Calculated properties

hybrid DFT (HSE06) gives diamond-cubic Ge in Fd-3m (on the r2SCAN structure) a calculated smallest direct gap of 0.77 eV.
In the lab, NaH3Se2O6 (P21/c) shows an optical gap of 4.95 eV (α, single crystal, 293 K, optical absorption edge). LC-ωPBE predicts that monoclinic sodium trihydrogen selenite (NaH3Se2O6) in P21/c (single point on the r2SCAN geometry) has a calculated energy band gap of 11.36 eV.